Calculated properties

With r2SCAN+U+rVV10, we obtain for MgCr(CO$_3$)$_2$ in I4/mcm a computed minimum direct band gap of 3.16 eV.

Calculations on LiMnAs in P4/nmm with harmonic phonons in HSE06 (with PBEsol+U's Born charges) yield a lowest zone-center optical phonon frequency (HSE06, imaginary shown as negative) of 114 cm-1, a highest Γ-point phonon frequency without LO-TO splitting (HSE06) of 329 cm-1, a lowest phonon frequency at cell-doubling wavevectors (HSE06, negative if imaginary) of 37 cm-1, a wavenumber of the largest imaginary mode at the HSE06 level (written as negative, 0 if absent) of 0 cm-1, a highest HSE06 phonon frequency of 380 cm-1 and a mean phonon wavenumber at the HSE06 level of 179 cm-1.

Calculations on Fe$_3$GaO$_6$ in Pna2$_1$ with r2SCAN+U yield a maximum atomic magnetic moment μ$_{max}$ of 3.89 Bohr magnetons, a volume magnetization μ$_{0M}$ of 0.00 T and a min(E$_{non}$-FM) − E$_{FM}$ of -197 meV per magnetic atom.

Calculations on Sb$_2$SiTe$_4$ in R$\bar{3}$m with DFT-HSE06 (remark: without spin-orbit coupling) yield a computed band-gap energy of 0.28 eV.

Calculations on ZnInHfN$_3$ in R$\bar{3}$m with DFT-r2SCAN yield a ρ of 7.70 g/cm^3, an energy relative to competing phases of 114 meV per atom and a cohesive energy (E$_{coh}$) of 4.80 eV atom⁻¹.

Calculations on YMn₃O₅ in P6₃/mmc, No. 194 with r2SCANh yield an E$_{form}$ of -2.57 eV atom⁻¹.

With HSE06 fit to orders, Monte Carlo, we obtain for La2CuO4 in Cmce (transition: Néel) a Néel temperature from HSE06 energy mapping of 209 K. In the lab, La2CuO4 (Cmce) shows a Néel temperature of 325 K (approximate, neutron scattering).

With DFT-r2SCAN, we obtain for AlSnF$_7$ in P3$_1$21 a first-step weight loss due to F$_2$ release of 6.8 %.

With r2SCAN+D4, we obtain for Bi5O7I in Ibca a bulk modulus K of 28 GPa.

Calculations on Mn$_5$Al$_8$ in I$\bar{4}$3m with DFT-r2SCAN yield a rigidity modulus of 72 GPa and a tensile modulus of 176 GPa.

Calculations on WC-type CrC in P$\bar{6}$m2 with DFT-r2SCAN yield a ρ of 6.49 g/cm^3, a cohesive energy (E$_{coh}$) of 5.47 eV atom⁻¹ and a density of states at the Fermi energy of 0.30 per eV per atom.

Calculations on Zn$_3$Ge$_3$N$_2$ in P1 with the learned potential PET-MAD, at its own relaxed structure and not DFT's yield an equilibrium volume predicted by a machine-learned interatomic potential of 14.84 Å³ per atom, an E$_f$ (MLIP energies, MLIP-relaxed geometries) of -0.028 eV atom⁻¹ and a ΔE$_{MLIP}$ vs. competing phases (all phases MLIP-relaxed) of 145 meV per atom.